Crystal  Symmetry  Case  Functional  Remark  Result
IGZO  P2/m  pair made of H in an interstitial position and Zn on the Ga site, Ga and Zn ordered in rows, charge +1, spin 1/2, about C1 symmetry, nucleus: O with 1 Ga at 1.94 Å and 2 Zn at 2.05 to 2.06 Å, with the most spin  HSE06  -  isotropic ¹⁷O hyperfine constant A<sub>iso</sub> -51.8 MHz; ¹⁷O dipolar hyperfine coupling T (A∥ = a<sub>iso</sub> + 2T) -114 MHz; ¹⁷O nuclear quadrupole coupling e²Qq/h -11.4 MHz; nuclear quadrupole coupling asymmetry η 0.26; Voronoi spin population of the atom 0.742 electrons; l = 0 projected spin population in the atom's PAW sphere 0.012 electrons
reaction Mo(O)HCl(g) → MoHCl(g) + O(g)  -  -  CCSD(T)//ωB97X-D3(BJ)  not checked against measurements; some of this molecule's thresholds have a large triples correction  D_0 6.81 eV
gas-phase dissociative electron attachment e⁻ + Cu(PMe3) → Cu⁻ + PMe3  -  -  CCSD(T)//ωB97X-D3(BJ)  not checked against measurements  thermochemical onset at 0 K -0.29 eV
germanium-alloyed rutile TiO<sub>2</sub> containing 5 Ge in place of Ti per 8 formula units  -  one quasi-random cell, stress-free, space group Immm, the ideal rutile cell's axes a ≤ b  PBEsol  not checked against measurements  a 4.492 Å; lattice parameter b 4.492 Å; c-axis length 2.912 Å; V/f.u. 29.38 Å3; max(abs(α − 90°), abs(β − 90°), abs(γ − 90°)) 0.1 deg
adsorbate-free Ru(0001)  -  surface Ru atom (bonded to 9 Ru, and to O and C of the adsorbate; level with the adsorbate-free surface's top heavy atom; one of 2 alike) beside the adsorbed product of the step Ru(dmbd)(CO)3 → Ru(dmbd)(CO)2* + CO* (dmbd = 2,3-dimethylbutadiene), 0.99 nm⁻² coverage  r²SCAN ΔSCF on r²SCAN+rVV10 geometries  its lab check passed, but had no case like this; the product may have lower forms  E<sub>B</sub>(Ru 3d5/2) (E<sub>F</sub> = 0, calibrated to one experimental line) 279.82 eV; Ru 3d5/2 BE shift from the substrate signal -0.18 eV; Ru 3d5/2 XPS shift due to initial-state effects, measured from the substrate's own peak -0.11 eV; final-state contribution to the Ru 3d5/2 core-level shift relative to the substrate peak -0.07 eV
Bi adatom on free-standing graphene with a divacancy having 4 edge C atoms substituted by O  -  adsorption configuration, supercell of 70 atoms excluding the adatom  r²SCAN+rVV10  -  adatom-side work function 4.04 eV
*CH<sub>3</sub>C(CH<sub>3</sub>)(O)N → *CH<sub>3</sub>C(CH<sub>3</sub>)O + *N over Cu(111)  -  -  RPBE//rev-vdW-DF2  -  forward barrier E<sub>a</sub>,fwd, referenced to the adsorbed reactant 0.51 eV
diffusion of the Mo self-interstitial along the coincidence interface of tetragonal MoSi2(110) with two sheets of graphene  -  matched at 4:13 surface cells, rotated by 13.9°, graphene strained by 2.1% and 1.8%  r²SCAN+rVV10  the same calculation in r2SCAN missed its lab check; an idealized interface  migration energy along [-111] 1.12 eV; in-plane migration barrier perpendicular to [-111] 1.12 eV; excess migration barrier over bulk for the easiest direction -0.26 eV; migration barrier in the easiest direction minus the bulk's, plus the segregation energy -7.41 eV
otherwise clean Si(001)-2×1, with one C atom in the nearest like top site that isn't bonded to the site  -  reaction SiH3* → SiH2* + H* (decomposition of an adsorbed fragment; the group's H moves to a surface Si atom that is three or more bonds from its site, and its Si atom bonds to a surface Si atom that is bonded to its site) at the two atoms of one dimer (Si-SiH3 and Si-H), 2.36 nm² cell  r²SCAN+rVV10  a bare dimer is flat rather than buckled in some state; a structure isn't fully relaxed; its electronic state is in doubt  ΔZPE‡ -0.06 eV
gas-phase reaction Mo(MeCp)(CO)(NO) + Si(OH)(NH2)3 → MoH(OSi(NH2)3)(MeCp)(CO)(NO)  -  second reactant: a molecular model of a silanol on nitride; surface modeled: silicon nitride  ωB97X-D3(BJ)  -  Mo Hirshfeld charge (product) 0.52 e
wurtzite AlN  P63mc  C on Al's site, in its lowest form at each charge  HSE06  not checked against measurements  minimum eigenvalue of the elastic dipole tensor P(q = -1), electron chemical potential at the VBM (positive for a defect that expands the host) -16.0 eV; second-largest principal value of the elastic dipole tensor P<sub>ij</sub> at q = -1 with the Fermi level at the valence band edge (positive sign for expansion) -10.3 eV; largest elastic dipole eigenvalue at charge -1, Fermi energy at the valence-band maximum (positive if the lattice expands) 6.7 eV
Al(Me-amd)(CH3)2 adsorbed on Co(0001)  -  Me-amd: N,N'-dimethylacetamidinate  r²SCAN+rVV10//rev-vdW-DF2  the same calculation in rev-vdW-DF2 missed its lab check on binding energies  adsorption free energy in the harmonic approximation at 200 °C and 10 Pa -0.24 eV; adsorption free energy in the harmonic approximation at 300 °C and 10 Pa 0.10 eV; adsorption free energy in the harmonic approximation at 400 °C and 10 Pa 0.44 eV